{"formula": "bare TiN(100)", "case": "reaction MoOF4 → MoF4* + O*, 1.16 nm² cell", "xc": "RPBE//r2SCAN+rVV10", "remark": "not checked against measurements", "energy change of reaction from isolated reactants to adsorbed products [eV]": -1.94}
{"formula": "reaction Ru(cyclo[C(CH(CH3)2)CHCHC(CH2)CHCH])* → Ru* + cyclo[C(CH(CH3)2)CHCHC(CH2)CHCH]* on Ru(0001)", "xc": "RPBE//rev-vdW-DF2", "remark": "this method puts whole depositions too far uphill", "energy change of the surface reaction, each species adsorbed on its own [eV]": -0.37}
{"formula": "reaction ZrCl* + H* → Zr* + HCl* on Si-terminated ZrSi2(021) (axes c < a < b)", "xc": "rev-vdW-DF2", "remark": "this method puts whole depositions too far uphill", "energy change of the surface reaction, each species adsorbed on its own [eV]": 2.65}
{"formula": "Si(100)-(2×1), with one F on each dimer atom", "case": "etch step (*Ge)(*Si)(*SiF)SiF + F2(g) → (*Ge)(*Si)SiF2 + *SiF2 (F2 breaking the Si-Si dimer bond; Ge in place of one of the site's Si neighbours), 1.18 nm² cell", "xc": "rev-vdW-DF2//r2SCAN+rVV10", "remark": "not checked against measurements", "reaction energy with the separated reactants as the zero of energy [eV]": -8.01}
{"formula": "amorphous SiOC (9 at.% C, no H, modeled as Si₄₂C₁₀O₆₄)", "case": "reaction Si-O + H2O → Si-OH + H-O of one molecule with one Si-O bond, at one 1.63 Å bond picked as typical, with the attacked Si bonded to 3 O and 1 C, and the leaving O to 2 Si at an angle of 139° to the bond", "xc": "rev-vdW-DF2 on r2SCAN+rVV10 geometries", "remark": "the same calculation in r2SCAN+rVV10 missed its lab check on reaction energies; the glass is a bond-switching model; other bonds change too", "E(product) − E(empty glass) − E(free molecule) [eV]": 0.42}
{"formula": "O-transfer step from adsorbed MoOCl₃ to the Mo(110) surface, MoOCl₃* → MoCl₃* + O*", "xc": "r2SCAN+rVV10//rev-vdW-DF2", "remark": "this method puts whole depositions too far uphill", "energy change of the surface reaction, each species adsorbed on its own [eV]": 0.18}
{"formula": "bare (111) face of copper", "case": "reaction RuCp2 → C10H9Ru* + H* (by C-H scission; RuCp2 = bis(cyclopentadienyl)ruthenium) at a full inhibitor layer of 3-hexyne (bound by hexyne → C6H9* + ½ H2; 2.7 per nm²), 1.48 nm² cell", "xc": "optB88-vdW//r2SCAN+rVV10", "remark": "not checked against measurements; the inhibitors move aside, over an unknown barrier", "energy change of reaction from isolated reactants to adsorbed products [eV]": 0.60}
{"formula": "the reaction Mo(CH3C(CH2)(CH3)N)* → Mo* + CH3C(CH2)(CH3)N* on Mo/N-terminated β-Mo2N(001)", "xc": "optB88-vdW//rev-vdW-DF2", "remark": "this method puts whole depositions too far uphill", "energy change of the surface reaction, each species adsorbed on its own [eV]": 0.26}
{"formula": "amorphous MoO3 with 4.1 OH per nm² (a model of molybdenum's native oxide)", "case": "reaction Ru(dmbd)(CO)3 → C9H9O3Ru* + H* (by C-H scission; Ru(dmbd)(CO)3 = tricarbonyl(2,3-dimethylbutadiene)ruthenium), 1.46 nm² cell", "xc": "optB88-vdW//r2SCAN+rVV10", "remark": "not checked against measurements; one patch of a glass that a learned potential made", "energy change of reaction from isolated reactants to adsorbed products [eV]": -0.77}
{"formula": "reaction cyclo[CH2CH2CH2CH2CH]* → cyclo[CH2CH2CH2CHCH]* + H* on Si-terminated HfSi(210) (axes b < c < a)", "xc": "optB88-vdW//rev-vdW-DF2", "remark": "not checked against measurements", "energy change of the surface reaction, each species adsorbed on its own [eV]": -0.03}
{"formula": "reaction IrO(MeCp)* → IrO* + (MeCp)* on Ir(111)", "xc": "r2SCAN+rVV10//rev-vdW-DF2", "remark": "this method puts whole depositions too far uphill", "energy change of the surface reaction, each species adsorbed on its own [eV]": -0.64}
{"formula": "amorphous organosilicate dielectric (SiCOH) averaging 0.67 methyl groups per silicon atom (simulated as Si₂₇C₁₈O₄₅H₅₄)", "case": "reaction Si-CH3 + H2 → Si-H + CH4 of one molecule with one Si-CH3 bond, at one 1.84 Å bond picked for a low product, with the attacked Si bonded to 3 O and 1 C, and the leaving C to 3 H and 1 Si at angles of 107°, 112° and 113° to the bond", "xc": "PBE0-D3(BJ) on r2SCAN+rVV10 geometries", "remark": "the same calculation in r2SCAN+rVV10 missed its lab check on reaction energies; the glass is a bond-switching model", "ΔE_rxn (vs. free molecule + empty glass, by-product removed to the gas phase, negative = favourable) [eV]": -0.20}
{"formula": "Ir(CH₂CHCH)(a) → Ir(a) + CH₂CHCH(a) on the Si-terminated IrSi(011) slab (bulk axes b < a < c)", "xc": "RPBE//rev-vdW-DF2", "remark": "this method puts whole depositions too far uphill", "energy change of the surface reaction, each species adsorbed on its own [eV]": 0.28}
{"formula": "a-SiO₂ with 4.1 OH/nm²", "case": "reaction O-H* + O-Si(nPr)(OMe)2* → (O)2Si(nPr)(OMe)* + MeOH (later ligand exchange; following O-H* + Si(nPr)(OMe)3 → O-Si(nPr)(OMe)2* + MeOH; the grafted Si is bonded to one O of the surface), 1.45 nm² cell", "xc": "r2SCAN+rVV10", "remark": "not checked against measurements; one patch of a glass that a learned potential made", "energy change of reaction, final state = separated products [eV]": 0.70, "ΔE_r to the adsorbed product state, prior to desorption [eV]": 0.35, "desorption energy of the volatile product [eV]": 0.35}
{"formula": "the reaction cyclo[CH(SiCl3)CHCHCHCH]* → cyclo[CH(SiCl2)CHCHCHCH]* + Cl* on Si-terminated hexagonal MoSi2(10-11)", "xc": "r2SCAN+rVV10//rev-vdW-DF2", "remark": "not checked against measurements", "energy change of the surface reaction, each species adsorbed on its own [eV]": -1.07}
{"formula": "splitting of surface-bound AlH(CH₃)₂F into adsorbed Al(CH₃)₂F and one hydrogen adatom on the aluminum-terminated (100) face of RuAl precovered with 13.0 fluorine atoms per square nanometer", "case": "1.07 nm² cell", "xc": "RPBE//rev-vdW-DF2", "remark": "this method puts whole depositions too far uphill; the surface itself rearranges; the layer rearranges into a higher form than its reference, and a lower one may exist; an adsorbed state may be short-lived", "energy change of the surface reaction, each species adsorbed on its own [eV]": 0.89}